DFT-PBE predicts that BaYbTe2 [R-3m] has a magnetic moment per atom of 0.0 μB/atom.